First-principles data

formula	space group	experiment	theory	result
W4MnSi2	C2	-	r2SCAN	volumetric mass density 14.29 g/cc; formation energy with respect to competing phases 55 meV/atom; cohesive energy per atom 6.47 eV atom⁻¹; density of states at the Fermi level 0.48 per eV per atom
C2 Mn9 Pd9	P4₂/m	-	r2SCAN	volumetric mass density 8.65 g/cc; formation energy with respect to competing phases 247 meV/atom; cohesive energy per atom 4.30 eV atom⁻¹; density of states at the Fermi level 0.33 per eV per atom
Al1 Ca2 F13 Li9 N1	I4mm	-	r2SCAN	volumetric mass density 2.96 g/cc; formation energy with respect to competing phases 36 meV/atom; cohesive energy per atom 4.73 eV atom⁻¹
SbAsS3	Pnma	SbAsS3 (getchellite, P21/c): density = 4.02 g/cm³ (from X-ray cell)	r²SCAN+rVV10	volumetric mass density 4.11 g/cc; formation energy with respect to competing phases 36 meV/atom; cohesive energy per atom 3.23 eV atom⁻¹
Mo1 O7 Pt2	P2₁/c	-	r2SCAN	volumetric mass density 9.01 g/cc; formation energy with respect to competing phases 38 meV/atom; cohesive energy per atom 4.83 eV atom⁻¹
Co1 Ga2 Mn1	P4/mmm	-	r2SCAN	volumetric mass density 8.05 g/cc; formation energy with respect to competing phases 41 meV/atom; cohesive energy per atom 3.60 eV atom⁻¹; density of states at the Fermi level 0.29 per eV per atom
Al1 Ba1 Ni2	Pmmn	-	r2SCAN	volumetric mass density 5.50 g/cc; formation energy with respect to competing phases 106 meV/atom; cohesive energy per atom 4.01 eV atom⁻¹; density of states at the Fermi level 0.43 per eV per atom
GaSiO2	Amm2	-	r2SCAN	volumetric mass density 3.29 g/cc; formation energy with respect to competing phases 74 meV/atom; cohesive energy per atom 5.49 eV atom⁻¹; density of states at the Fermi level 0.10 per eV per atom
Bi2 Si1 Ta3	C2	-	r²SCAN+rVV10	volumetric mass density 11.79 g/cc; formation energy with respect to competing phases 118 meV/atom; cohesive energy per atom 6.03 eV atom⁻¹; density of states at the Fermi level 0.49 per eV per atom
Al1 B1 Co1	Amm2	-	r2SCAN	volumetric mass density 5.57 g/cc; formation energy with respect to competing phases 100 meV/atom; cohesive energy per atom 5.09 eV atom⁻¹; density of states at the Fermi level 0.31 per eV per atom
Ge1 La2 Te4	P2₁/m	-	r²SCAN+rVV10	volumetric mass density 5.65 g/cc; formation energy with respect to competing phases 102 meV/atom; cohesive energy per atom 4.52 eV atom⁻¹
B36 C1 Mg3 Si9	R3m	-	r2SCAN	volumetric mass density 2.51 g/cc; formation energy with respect to competing phases -2 meV/atom; cohesive energy per atom 5.80 eV atom⁻¹
CsTe3I	P21	-	r2SCAN	volumetric mass density 4.63 g/cc; formation energy with respect to competing phases 13 meV/atom; cohesive energy per atom 2.45 eV atom⁻¹
Cu1 Fe2 S2 Se2 Tl1	C2/m	-	r2SCAN	volumetric mass density 5.55 g/cc; formation energy with respect to competing phases 72 meV/atom; cohesive energy per atom 3.73 eV atom⁻¹
Os1 Rh1 S5 Y1	C2/m	-	r²SCAN+rVV10	volumetric mass density 6.52 g/cc; formation energy with respect to competing phases 150 meV/atom; cohesive energy per atom 5.28 eV atom⁻¹
Ag1 Au1 F2	R3̄m	-	r²SCAN+rVV10	volumetric mass density 9.63 g/cc; cohesive energy per atom 3.12 eV atom⁻¹; density of states at the Fermi level 0.196 per eV per atom
BaLaNbO5	P21/c	-	r²SCAN+rVV10	volumetric mass density 6.59 g/cc; formation energy with respect to competing phases 37 meV/atom; cohesive energy per atom 6.83 eV atom⁻¹
Br1 Cr2 I1 Se2	Imm2	-	r²SCAN+rVV10	volumetric mass density 5.15 g/cc; formation energy with respect to competing phases 20 meV/atom; cohesive energy per atom 3.47 eV atom⁻¹
F2 N1 Ta1	Pbca	-	r²SCAN+rVV10	volumetric mass density 7.97 g/cc; formation energy with respect to competing phases 8 meV/atom; cohesive energy per atom 6.34 eV atom⁻¹
CuV3O8	P-1	-	r2SCAN	volumetric mass density 3.79 g/cc; formation energy with respect to competing phases 27 meV/atom; cohesive energy per atom 5.61 eV atom⁻¹
Ge1 Pt2 Ti1	Pmm2	-	r2SCAN	volumetric mass density 12.80 g/cc; formation energy with respect to competing phases 100 meV/atom; cohesive energy per atom 5.75 eV atom⁻¹; density of states at the Fermi level 0.48 per eV per atom
Zr2Mn3Au	P63/mmc	-	r2SCAN	volumetric mass density 8.56 g/cc; formation energy with respect to competing phases -7 meV/atom; cohesive energy per atom 4.39 eV atom⁻¹; density of states at the Fermi level 0.64 per eV per atom
Co8 La1 Mn1 Si4	I4/mcm	-	r2SCAN	volumetric mass density 7.29 g/cc; formation energy with respect to competing phases 73 meV/atom; cohesive energy per atom 4.92 eV atom⁻¹; density of states at the Fermi level 0.33 per eV per atom
Cu2 Si1 Te4 Zn1	Pmn2₁	Cu2 Si1 Te4 Zn1 (stannite, I-42m): density = 5.77 g/cm³ (300 K, X-ray)	r²SCAN+rVV10	volumetric mass density 5.80 g/cc; cohesive energy per atom 3.30 eV atom⁻¹
Co1 Ni1 Se4	P2₁/c	-	r2SCAN	volumetric mass density 6.81 g/cc; formation energy with respect to competing phases 12 meV/atom; cohesive energy per atom 3.57 eV atom⁻¹; density of states at the Fermi level 0.23 per eV per atom
Fe1 Mn2 O9 Sr2 Y1	P3̄c1	-	r²SCAN+U	volumetric mass density 5.70 g/cc; formation energy with respect to competing phases 16 meV/atom
Ca2 Ni1 P3 Zn2	P6₃/mmc	-	r2SCAN	volumetric mass density 4.08 g/cc; formation energy with respect to competing phases 31 meV/atom; cohesive energy per atom 3.64 eV atom⁻¹; density of states at the Fermi level 0.25 per eV per atom
Fe2 Rh3 Sn3 Ti2 Zr1	Imm2	-	r2SCAN	volumetric mass density 8.70 g/cc; formation energy with respect to competing phases 39 meV/atom; cohesive energy per atom 5.16 eV atom⁻¹; density of states at the Fermi level 0.57 per eV per atom
Ba1 Fe4 O7	P3̄1c	-	r²SCAN+U	volumetric mass density 4.91 g/cc
Cu3FeGaRh3O9	P3m1	-	r²SCAN+U	volumetric mass density 6.57 g/cc; formation energy with respect to competing phases 25 meV/atom
In3 Mo4 N8	Pmma	-	r2SCAN	volumetric mass density 8.13 g/cc; cohesive energy per atom 4.79 eV atom⁻¹; density of states at the Fermi level 0.157 per eV per atom
Al2 Ba1 O5 Pd1	Cmcm	-	r2SCAN	volumetric mass density 4.84 g/cc; formation energy with respect to competing phases 78 meV/atom; cohesive energy per atom 5.70 eV atom⁻¹